Calculated properties

DD-PBE0 on HSE06 geometries predicts that a native nitrogen interstitial in gallium nitride (GaN) (charge +2, spin 1/2, about C1 symmetry, nucleus: Ga with 4 N at 1.89 to 2.05 Å, 2.77 Å from the atom with the most spin) has a quadrupole coupling eQVzz/h of ⁶⁹Ga of 68.1 MHz and a net spin on the atom (in its Voronoi cell) of 0.034 electrons. PBEsol on HSE06 geometries gives a nitrogen interstitial defect in β-gallium(III) oxide (charge +2, spin 1/2, about C1 symmetry, nucleus: Ga with 3 O at 1.79 to 1.82 Å and 1 N at 1.98 Å, 1.98 Å from the atom with the most spin) a quadrupole coupling eQVzz/h of ⁶⁹Ga of 54.3 MHz and a net spin on the atom (in its Voronoi cell) of 0.002 electrons. DFT-HSE06 gives a zinc-site vacancy next to a magnesium-for-zinc substitution in IGZO (InGaZnO₄) (P2/m, No. 10) (Ga and Zn ordered in rows, charge -1, spin 1/2, about C1 symmetry, nucleus: Ga with 4 O at 1.82 to 1.89 Å, 2.39 Å from the atom with the most spin) (remark: this charge is never the stable one) a quadrupole coupling eQVzz/h of ⁶⁹Ga of -20.0 MHz, a field-gradient asymmetry η of 0.65, a net spin on the atom (in its Voronoi cell) of -0.005 electrons, a net s spin on the atom (in its PAW sphere) of -0.003 electrons, a net p spin on the atom (in its PAW sphere) of -0.005 electrons and a net d spin on the atom (in its PAW sphere) of 0.002 electrons. DD-PBE0 on HSE06 geometries gives a gallium-for-hafnium substitution in ordered Hf₀.₅Zr₀.₅O₂ (Pc, No. 7) (polar orthorhombic phase, Hf and Zr in alternate (001) planes, charge -2, spin 1/2, about C1 symmetry, nucleus: Ga with 3 O at 1.96 to 2.12 Å, part of the defect and with the most spin) (remark: this charge is never the stable one) a quadrupole coupling eQVzz/h of ⁶⁹Ga of 18.3 MHz and a net spin on the atom (in its Voronoi cell) of 0.485 electrons.